Computed values

Q: What does harmonic transition-state theory on optB88-vdW//rev-vdW-DF2 give for the reaction NiCp2* → Ni(cyclo[CCHCHCHCH])(Cp)* + H* on Si-terminated NiSi2(111) (remark: the same calculation in rev-vdW-DF2 missed its lab check on barriers)?
A: The log10 of the forward rate coefficient in s⁻¹ at 200 °C is 4.0, the log10 of the forward rate coefficient in s⁻¹ at 300 °C is 5.8, the log10 of the forward rate coefficient in s⁻¹ at 400 °C is 7.1, the log10 kb (s⁻¹ per site, unit coverages) at 300 °C is -5.5 and the log10 of the reactive uptake coefficient per gas-surface collision at T = 300 °C is -2.4.